Computed values

An O atom (bonded to 2 In and 2 Zn; 2.68 Å from the defect) at interstitial H (charge -1; as H on metal; nearest metals Zn at 1.7 Å, In at 1.9 Å, Zn at 2.9 Å, In at 2.9 Å and In at 3.4 Å) in amorphous InGaZnO4 of low density (5.53 g/cm³) was studied in r2SCAN meta-GGA (remark: such values missed their lab check; a learned potential made the glass; usually not the lowest form at this charge), where its quadrupole coupling C_Q of ¹⁷O equals 1.71 MHz and its field-gradient asymmetry η equals 0.43.